Crystal, Case, Theory, Remark, Ground-state QTAIM charge of Mo [e], Atoms-in-molecules (AIM) charge on Mo with the core vacancy present and its charge counted [e]
clean Mo(110), "surface Mo atom (bonded to H and 10 Mo, and to C and Si of the adsorbate; 0.1 Å above the adsorbate-free surface's top heavy atom; one of 2 alike) beside the adsorbed product of the step SiHMe3 → SiMe3* + H*, adsorbed at a surface density of 0.89 × 10¹⁴ per cm²", r2SCAN on r2SCAN+rVV10 geometries, the product may have lower forms, 0.12, -0.32